diffusion of subsurface Cl toward the Al/Sc-terminated Al₃Sc(111) surface, 1.1 Cl atoms/nm², from the most stable site 2.15–4.3 Å below the surface to the most stable surface site by BEEF-vdW on rescaled rev-vdW-DF2 geometries (remark: not checked against measurements; a host atom moved far off its site; the saddle leads to a state with a displaced host atom; not the effective barrier, as the route passes a lower minimum that would trap the atom) -> energy of the saddle point relative to the starting site, without zero-point energy 0.12 eV
diffusion of subsurface O toward the Ru(101̄0) surface, surface coverage of 10.1 O atoms per nm², 7 per supercell, most weakly adsorbed atom going from its most favorable site no deeper than 2.15 Å to its most favorable surface site, the rest left on the surface by rev-vdW-DF2 (remark: not checked against measurements; a lower route may have been missed; the saddle leads to a state with another adatom moved; not the effective barrier, as the route passes a lower minimum that would trap the atom) -> energy of the saddle point relative to the starting site, without zero-point energy 0.37 eV